DFT results

Sn2SbSe (space group P4/mmm) / r²SCAN / magnetic moment: 0.00 μB per atom
Al1 C2 N1 Si2 (space group R3m, rhombohedral), temperature: 300 / Boltzmann equation in r2SCAN / mean lattice thermal conductivity at 300 K by the Boltzmann equation in r2SCAN: 279.75 W/(m K) / lattice thermal conductivity in r2SCAN at 300 K in the worst direction: 214.5 W/(m K) / ratio of the best direction's lattice thermal conductivity to the worst's at 300 K by the Boltzmann equation in r2SCAN: 1.46 / mean width of the phonons, as a share of their frequency, at 300 K by the Boltzmann equation in r2SCAN: 0.16 % / share of the lattice thermal conductivity that is tunnelling between modes at 300 K by the Boltzmann equation in r2SCAN: 0.03 %
Al1 Mg2 Nb1 O6 (space group R3, rhombohedral) / DD-r2SCANH with spin-orbit coupling / excess of the least direct gap over the band gap by DD-r2SCANH: 0.00 eV
ordered Ga0.2Al0.8Sb (space group Imm2, orthorhombic) / r2SCAN+rVV10 / lattice thermal conductivity along a at 300 K by the Boltzmann equation in r2SCAN: 41.83 W/(m K) / lattice thermal conductivity along b at 300 K by the Boltzmann equation in r2SCAN: 32.62 W/(m K) / lattice thermal conductivity along c at 300 K by the Boltzmann equation in r2SCAN: 36.63 W/(m K) / free path beyond which half of the heat is carried at 300 K by the Boltzmann equation in r2SCAN: 757.1 nm / mean lattice thermal conductivity with one isotope of each element at 300 K by the Boltzmann equation in r2SCAN: 37.75 W/(m K) / share of the heat-carrying phonons' scattering that is by four-phonon collisions at 300 K by the Boltzmann equation in r2SCAN: 16.5 %
Hf3 N4 Nb1 (space group Pm-3m, cubic) / r²SCAN / formation energy: -1.69 eV per atom
YScTe2Se2 (space group C2/c) / HSE06 / calculated band gap: 1.14 eV
Al2 Ge1 Sb4 Zn1 (space group Pmn2_1, orthorhombic) / HSE06 / calculated band gap: 0.72 eV
Cu1 In5 K4 Se10 (space group I-4, tetragonal) / HSE06 / calculated band gap: 1.79 eV